DFT results

compound  case  functional  remark  mean initial-state Al 2p binding energy shift of 2 atoms at 1.8 Å from the defect centre, relative to the pristine crystal [eV]  mean initial-state Al 2p binding energy shift of 2 atoms at 2.5 Å from the defect centre, relative to the pristine crystal [eV]  mean initial-state Al 2p binding energy shift of 2 atoms at 3.2 Å from the defect centre, relative to the pristine crystal [eV]
sapphire (Al₂O₃)  Oᵢ–Oᵢ complex, charge 0  r2SCAN  such values missed their lab check, which had only other elements  -0.42  -0.23  -0.24